Calculated properties

[SevenNet-l3i5 (machine-learned potential)] NiPt2Co2Fe5 (P4mm), (100) in-plane biaxial strain of -1.2%: ΔE vs. the undeformed cell = 1.652 meV atom⁻¹, mean biaxial stress (tension positive) = -1.668 GPa